Crystal  System  Functional  Remark  Result
monoclinic HfO₂  sulfur at the oxygen position next to nitrogen at the oxygen position  PBE0  a level of N_O–S_O may be missing  E_bind (positive if bound) for N_O⁻ + S_O²⁺ ⇌ (N_O-S_O)⁺ 1.92 eV; E_bind (positive if bound) for N_O⁻ + S_O⁰ ⇌ (N_O-S_O)⁻ 0.13 eV
CuAu-ordered GaSb₀.₅As₀.₅  As and Sb on each other's sites, charge: 0  r²SCAN+rVV10  -  site-exchange energy for two neighboring atoms -0.18 eV